DFT results

With r²SCAN+U, we obtain for Li2CdCrCl6 (space group P1) an electron effective mass along c of 2.2 m₀.
With r²SCAN+rVV10, we obtain for F1 H1 Na2 O1 (space group P2₁/m) an electron effective mass at 10° from the a axis of 0.53 m₀, an electron mass 10° off the ab-plane normal of 0.54 m₀ and an electron effective mass along the b axis of 0.55 m₀.
Calculations on Cl1 La6 N3 S4 (space group Pnma) with DFT (r2SCAN) yield an electron effective mass along the b axis of 0.94 m₀, an electron effective mass along a of 1.5 m₀ and an electron effective mass along c of 1.7 m₀.
With r²SCAN+rVV10, we obtain for C₁₆H₁₆N₂O₄S (space group P2₁) an electron effective mass along a of 3.7 m₀ and an electron effective mass along the b axis of 4.4 m₀.
Calculations on Ag1 Se1 Te1 (space group P1) with r²SCAN+rVV10 yield an electron effective mass me* (13° off the b-axis) of 0.17 m₀, an electron effective mass at 20° from the a axis of 0.32 m₀ and an electron mass 8° off the ab-plane normal of 0.70 m₀.
With r²SCAN+U, we obtain for Ca1 F5 Mn1 (space group P2₁/c) an electron effective mass along the b axis of 4.9 m₀ and an electron effective mass along a of 43 m₀.
Calculations on As1 In3 Se3 (space group Cm) with r²SCAN+rVV10 yield an electron effective mass along the b axis of 0.085 m₀, a me* (⊥ ab) of 0.11 m₀ and an electron effective mass along a of 0.15 m₀.
With r²SCAN+rVV10, we obtain for C₁₈H₂₁O₆P (space group P1) an electron effective mass along an axis tilted 11 degrees from [11̄1] of 12 m₀ and an electron effective mass along an axis tilted 12 degrees from [111̄] of 20 m₀.
Calculations on Na2MgZrTe4 (space group P2/m) with r²SCAN+rVV10 yield an electron effective mass along the b axis of 0.17 m₀, an electron effective mass along an axis tilted 2 degrees from [101] of 0.83 m₀ and a [101̄]-direction electron mass of 7.5 m₀.
With r²SCAN+rVV10, we obtain for F6 H6 Hf1 O2 (space group C2/c) an electron effective mass along c of 18 m₀.
Calculations on Ir1 Li1 O6 Sr3 (space group C2/c) with DFT (r2SCAN) yield an electron effective mass along the b axis of 16 m₀, an electron mass 7° off the ab-plane normal of 19 m₀ and an electron effective mass at 7° from the a axis of 24 m₀.
Calculations on cadmium germanium diphosphide chalcopyrite with DFT (r2SCAN) yield an ab-plane effective electron mass of 0.12 m₀ and an electron effective mass along c of 0.10 m₀.
Calculations on At3 Fr1 K2 (space group P3̄m1) with r²SCAN+rVV10 yield an ab-plane effective electron mass of 0.28 m₀ and an electron effective mass along c of 0.27 m₀.
Calculations on Li2 O4 Pb1 Sr1 (space group I4̄2m) with DFT (r2SCAN) yield an ab-plane effective electron mass of 0.69 m₀ and an electron effective mass along c of 0.45 m₀.
Calculations on As1 B1 O3 (space group P2₁/c) with r²SCAN+rVV10 yield a me* at 20° from the (100) plane normal of 1.0 m₀, an electron effective mass along the b axis of 1.1 m₀ and an electron effective mass along an axis tilted 11 degrees from [101̄] of 1.7 m₀.
With r²SCAN+U, we obtain for Co19 Cu5 O32 (space group Cm) an electron effective mass along the b axis of 8.1 m₀ and an electron effective mass along a of 10 m₀.
Calculations on K1 Rb1 S1 Se2 Si1 (space group C2/m) with r²SCAN+rVV10 yield an electron effective mass along an axis tilted 20 degrees from [101] of 0.70 m₀, an electron effective mass along the b axis of 0.74 m₀ and an electron effective mass along an axis tilted 3 degrees from [101̄] of 2.4 m₀.
With DFT (r2SCAN), we obtain for KCu2Sc3Se6 (space group C2/m) an electron effective mass at 3° from the a axis of 0.49 m₀, an electron effective mass along the b axis of 0.97 m₀ and an electron mass 3° off the ab-plane normal of 6.6 m₀.
With DFT (r2SCAN), we obtain for Cu1 Np1 O8 Sc2 (space group C2/m) (remark: Its Cu is formally divalent, but has no moment here. Opposed spins weren't tried, and may lie lower and have a far wider gap, so this state and its values may be false) an electron effective mass along the b axis of 0.48 m₀, an electron mass 11° off the ab-plane normal of 1.6 m₀ and an electron effective mass at 11° from the a axis of 4.1 m₀.
With r²SCAN+U, we obtain for Ba1 Cu1 F7 Fe1 (space group C2) an electron effective mass along the b axis of 25 m₀ and an electron effective mass along c of 26 m₀.
With r²SCAN+rVV10, we obtain for Cl1 Cs3 F1 H1 (space group P2₁/m) an electron effective mass along the b axis of 1.8 m₀, an electron effective mass at 4° from the a axis of 3.2 m₀ and an electron mass 4° off the ab-plane normal of 12 m₀.
Calculations on Al2 Co1 Se4 (space group R3̄m) with r²SCAN+rVV10 yield an ab-plane effective electron mass of 4.5 m₀.
With r²SCAN+rVV10, we obtain for I1 Nb1 O2 (space group Pnma) an electron effective mass along c of 0.45 m₀, an electron effective mass along the b axis of 0.87 m₀ and an electron effective mass along a of 3.7 m₀.
With DFT (r2SCAN), we obtain for K2Li2ZrSe4 (space group C2/m) an electron effective mass along the b axis of 0.26 m₀ and an electron effective mass along c of 0.73 m₀.
With r²SCAN+rVV10, we obtain for NaCeCuTe3 (space group Cmcm) an electron effective mass along a of 19 m₀.
Calculations on C₁₂H₃₄B₁₂N₄ (space group P1̄) with r²SCAN+rVV10 yield an electron effective mass along an axis tilted 8 degrees from [111̄] of 8.5 m₀, an electron effective mass along an axis tilted 15 degrees from [11̄1] of 18 m₀ and an electron effective mass along an axis tilted 21 degrees from [011] of 32 m₀.
Calculations on Rb2AsH (space group Cmcm) with r²SCAN+rVV10 yield an electron effective mass along c of 0.26 m₀, an electron effective mass along a of 0.26 m₀ and an electron effective mass along the b axis of 0.45 m₀.
With r²SCAN+U, we obtain for Cr1 Mg1 O6 Si2 (space group Pbca) an electron effective mass along c of 14 m₀, an electron effective mass along a of 20 m₀ and an electron effective mass along the b axis of 30 m₀.
With r²SCAN+rVV10, we obtain for La1 Li1 Te2 (space group Pmmn) an electron effective mass along a of 0.38 m₀, an electron effective mass along the b axis of 0.45 m₀ and an electron effective mass along c of 0.78 m₀.
Calculations on C₁₂H₁₇NO₅S (space group P1̄) with r²SCAN+rVV10 yield a me* at 19° from the (100) plane normal of 3.6 m₀ and an electron effective mass me* (18° off the b-axis) of 9.3 m₀.
Calculations on Br4 S1 Ta1 Tl1 (space group C2) with r²SCAN+rVV10 yield an electron effective mass along c of 0.56 m₀, an electron effective mass along the b axis of 5.0 m₀ and a me* (⊥ bc) of 15 m₀.
With r²SCAN+rVV10, we obtain for GaSiTe3 (space group C2/m) an electron effective mass along an axis tilted 24 degrees from [101] of 0.35 m₀, an electron effective mass along the b axis of 0.45 m₀ and an electron effective mass along an axis tilted 3 degrees from [101̄] of 0.95 m₀.